Calculated properties

Crystal  Symmetry  System  Functional  Result
triclinic ReSb4  P-1, no. 2  +1% biaxial strain in (100), no Poisson relaxation  PET-OMat-S (machine-learned potential)  energy relative to the unstrained cell 2.732 meV/atom; mean in-plane stress, positive in tension 1.582 GPa
rhombohedral Zn5Mg2O7  R3m, no. 160  -  vdW-DF-cx  hole mass (harmonic mean over directions) 0.806 m_e
Zr2Ni  I4/mcm  -2.4% biaxial strain in the (001) plane  DFT (LDA)  density of states within about 0.2 eV of the Fermi level 0.913 states/eV per atom; energy relative to the unstrained cell 13.89 meV/atom; mean in-plane stress, positive in tension -5.348 GPa
tetragonal SnHfPb2O6  P4mm, no. 99  (001)-plane biaxial strain: +1%  PET-OMAD-S (machine-learned potential)  volume 14.1 Å³ per atom